| crystal | space group | functional | energy of formation [eV/atom] |
|---|---|---|---|
| Sc3Sb2S | P-3m1 | r2SCAN+rVV10 | -1.4 |